Calculated properties

| Formula | Space group | Case | Theory | Result |
|---|---|---|---|---|
| Ta | Im-3m | +0.5% biaxial strain in the (001) plane | spline MEAM (force field) | strain-induced change in total energy 0.759 meV per atom; direction-averaged in-plane stress σip (positive for tension) 1.304 GPa |
| lonsdaleite elemental silicon | - | +3% biaxial strain parallel to (0001) | SCAN | strain-induced change in total energy 26.53 meV per atom; direction-averaged in-plane stress σip (positive for tension) 6.815 GPa |
| rhombohedral ordered In0.5Ga0.5N | R3m, no. 160 | [0001] axis strained by +3.6%, remaining dimensions unchanged | DFT-PBEsol | strain-induced change in total energy 16.16 meV per atom; uniaxial tensile stress (negative in compression) 10.69 GPa |
| rhombohedral AlBN2 | R3m, no. 160 | -0.5% uniaxial strain parallel to [0001] | PET-OMAD-S (machine-learned potential) | strain-induced change in total energy 0.425 meV per atom; uniaxial tensile stress (negative in compression) -3.201 GPa |
| β-dimagnesium silicide | - | -2.4% uniaxial strain parallel to [111] | PET-OMat-S (machine-learned potential) | strain-induced change in total energy 3.990 meV per atom; uniaxial tensile stress (negative in compression) -2.455 GPa |
| rhombohedral boron subphosphide | R-3m, no. 166 | +1.2% biaxial strain parallel to (0001) | DFT-r2SCAN | strain-induced change in total energy 3.739 meV per atom; direction-averaged in-plane stress σip (positive for tension) 6.436 GPa |
| 2H-SiC | P63mc | +0.8% biaxial strain in the (0001) plane | PBE+D3(BJ) | strain-induced change in total energy 2.490 meV per atom; direction-averaged in-plane stress σip (positive for tension) 4.703 GPa |
| layered α-lithium aluminium oxide | - | -4.5% uniaxial strain parallel to [0001] | PET-OMat-S (machine-learned potential) | strain-induced change in total energy 13.68 meV per atom; uniaxial tensile stress (negative in compression) -12.35 GPa |
| MgZnO2 | P4/mmm | +2.4% biaxial strain in the (110) plane | DFT-PBEsol | strain-induced change in total energy 8.836 meV per atom; direction-averaged in-plane stress σip (positive for tension) 5.997 GPa |
| trigonal Al3NP2 | P3m1, no. 156 | +1.6% biaxial strain parallel to (11-20) | PBEsol+D3(BJ) | strain-induced change in total energy 5.564 meV per atom; direction-averaged in-plane stress σip (positive for tension) 3.350 GPa |
| cubic BaF2 | Fm-3m | -1.2% uniaxial strain along [001] | vdW-DF | strain-induced change in total energy 0.726 meV per atom; uniaxial tensile stress (negative in compression) -0.947 GPa |
| rhombohedral ordered Ga0.5Al0.5N | R-3m, no. 166 | +0.8% uniaxial strain parallel to [0001] | DFT-PBE | strain-induced change in total energy 0.937 meV per atom; uniaxial tensile stress (negative in compression) 4.318 GPa |
| TiSiC2 | R3m | +1% uniaxial strain along [1-100] | PET-OMat-S (machine-learned potential) | strain-induced change in total energy 0.843 meV per atom; uniaxial tensile stress (negative in compression) 2.478 GPa |
| zinc-blende ZnTe | - | +1% biaxial strain parallel to (111) | RPBE | strain-induced change in total energy 1.583 meV per atom; direction-averaged in-plane stress σip (positive for tension) 0.804 GPa |
| face-centered cubic titanium | - | +0.8% biaxial strain parallel to (111) | MEAM (force field) | strain-induced change in total energy 1.457 meV per atom; direction-averaged in-plane stress σip (positive for tension) 1.628 GPa |
| zinc-blende ZnO | - | +1.5% biaxial strain parallel to (111) | RPBE | strain-induced change in total energy 3.751 meV per atom; direction-averaged in-plane stress σip (positive for tension) 3.233 GPa |
| wurtzite aluminium nitride | P63mc, no. 186 | under biaxial strain of +4.5% in the (0001) plane, other dimensions fixed | PET-OMAD-S (machine-learned potential) | strain-induced change in total energy 59.84 meV per atom; direction-averaged in-plane stress σip (positive for tension) 18.47 GPa |
| wurtzite gallium mononitride | P63mc, no. 186 | -2% biaxial strain parallel to (0001) | SevenNet-0 (machine-learned potential) | strain-induced change in total energy 11.79 meV per atom; direction-averaged in-plane stress σip (positive for tension) -8.280 GPa |
| 2H-stannic sulfide | P-3m1, no. 164 | -0.5% biaxial strain parallel to (0001) | DFT (LDA) | strain-induced change in total energy 0.554 meV per atom; direction-averaged in-plane stress σip (positive for tension) -0.777 GPa |
| trigonal ordered Sc0.5In0.5N | P3m1, no. 156 | -2% biaxial strain parallel to (0001) | DFT-PBE | strain-induced change in total energy 8.831 meV per atom; direction-averaged in-plane stress σip (positive for tension) -4.646 GPa |
| zinc-blende cadmium monosulfide | - | [111] axis strained by +3.6%, remaining dimensions unchanged | PBE+D4 | strain-induced change in total energy 9.217 meV per atom; uniaxial tensile stress (negative in compression) 3.207 GPa |
| delafossite CuAlO2 | R-3m | +1% biaxial strain in the (0001) plane, other dimensions held | rigid-ion Morse (force field) | strain-induced change in total energy 2.361 meV per atom; direction-averaged in-plane stress σip (positive for tension) 3.765 GPa |
| trigonal ordered Sc0.5Al0.5N | P3m1, no. 156 | +2.4% biaxial strain parallel to (0001) | AM05 | strain-induced change in total energy 6.885 meV per atom; direction-averaged in-plane stress σip (positive for tension) 3.222 GPa |
| ZrSiC2 | P3m1 | -1.5% biaxial strain in the (0001) plane | DFT-PBE | strain-induced change in total energy 4.582 meV per atom; direction-averaged in-plane stress σip (positive for tension) -3.555 GPa |